Calculated properties

With r²SCAN, we obtain for an O atom (bonded to 1 In, 1 Ga and 2 Zn; 3.76 Å from the defect) at interstitial H (charge +1; as a hydroxyl; nearest metals Ga at 2.5 Å, Ga at 2.6 Å, Zn at 2.6 Å, In at 2.7 Å and Ga at 2.9 Å) in InGaZnO$_{4}$ in a low-density amorphous state at 5.24 g/cm³ (remark: such values missed their lab check; a learned potential made the glass) a quadrupole coupling C_Q of ¹⁷O of 1.99 MHz and a field-gradient asymmetry η of 0.57.